{"compound": "silicon (100) surface, 2×1 dimer reconstruction, with one chlorine atom on each dimer atom", "system": "PH3 adsorbed, in-plane cell area 1.18 nm²", "method": "r²SCAN+rVV10", "d_min(P_molecule–Cl_surface) [angstrom]": 3.60}